crystal  space group  theory  density of states within about 0.4 eV of the Fermi level [states/eV per atom]
orthorhombic intermetallic Pd3Ag2CuSn2  Pmm2, orthorhombic  DFT-r2SCAN  0.365